Computed values

* thermal ALD of Ru on Ru(0001) from Ru(EtCp)(dmpd), then O3, then H2, doses: 10 Pa for 2 s then 100 Pa for 10 s then 100 Pa for 10 s, with 5 s purges, dmpd: 2,4-dimethylpentadienyl: a mean-field microkinetic model on optB88-vdW//rev-vdW-DF2 (worse than guessing on published processes) (remark: this model missed its lab check; the model has no sink for the precursor's carbon, so any that stays limits growth) lowest temperature of the ALD window (scanned from 50 to 400 °C) 225 °C
* Mo((CH<sub>3</sub>)<sub>3</sub>CN)2(N(CH<sub>3</sub>)<sub>2</sub>)2/purge/O<sub>2</sub>/purge sequence for thermal ALD of Mo on Mo(321), doses: 10 Pa for 2 s then 100 Pa for 10 s, with 5 s purges: a mean-field microkinetic model on rev-vdW-DF2 (worse than guessing on published processes) (remark: this model missed its lab check; every site acts as a step edge in the model; the model has no sink for the precursor's carbon, so any that stays limits growth; saturation is unsure, as dense layers rebuild the surface; rests on which adsorbates are assumed to crowd each other; the precursor may go on decomposing, so the real window may end far lower; the film may be impure) lowest temperature of the ALD window (scanned from 50 to 400 °C) 375 °C
* thermal ALD of iridium on Ir(111) with IrCl(CO)<sub>3</sub> as the precursor, followed by NH<sub>3</sub> and then H<sub>2</sub>, doses: 10 Pa for 2 s then 100 Pa for 10 s then 100 Pa for 10 s, with 5 s purges: a mean-field microkinetic model on rev-vdW-DF2 (worse than guessing on published processes) (remark: this model missed its lab check; the model has no sink for the precursor's carbon, so any that stays limits growth) lowest temperature of the ALD window (scanned from 50 to 400 °C) 100 °C
* thermal atomic layer deposition of Rh on Rh(111) from RhF<sub>6</sub> and CH<sub>3</sub>CH<sub>2</sub>OH, with RhF<sub>6</sub> dosed first, doses: 10 Pa for 2 s then 100 Pa for 10 s, with 5 s purges: a mean-field microkinetic model on rev-vdW-DF2 (worse than guessing on published processes) (remark: this model missed its lab check; saturation is unsure, as dense layers rebuild the surface; the precursor may go on decomposing, so the real window may end far lower; the film may be impure; by-products leave only because the model's crowding weakens their binding; near this end, may be a numerical spike; near this end, the outcome rests on a by-product's vapour pressure, which is very unsure) lowest temperature of the ALD window (scanned from 50 to 400 °C) 125 °C, highest temperature of the ALD window (scanned from 50 to 400 °C) 125 °C